Computed values

PET-OMat-S (machine-learned potential) predicts that Sc2RuCd2 [I4/mmm] (remark: without LO-TO splitting) has a highest zone-center phonon of 290 cm⁻¹.